Calculated properties

Task: estimate the optB86b-vdW on r²SCAN geometries result for Pd on Ir's site in IrO2 [P42/mnm] (rich limits set by the pure elements or spontaneous vacancies, ignoring other compounds) (remark: not checked against measurements).
Answer: solution energy (Ir-rich, Pd from bulk Pd) 1.35 eV and solution energy (O-rich, Pd from bulk Pd) -1.49 eV

Q: What does LAK on r²SCAN geometries give for an O atom (bonded to 3 In; to 4 In without the defect; 3.25 Å from the defect) at interstitial H (charge +1; as a hydroxyl; nearest metals In at 2.7 Å, In at 2.7 Å, In at 2.8 Å, Ga at 3.1 Å and In at 3.5 Å) in In-Ga-O in the amorphous phase (In:Ga at. ratio 3:1) (remark: such values missed their lab check; a learned potential made the glass)?
A: The quadrupole coupling C_Q of ¹⁷O is 3.81 MHz.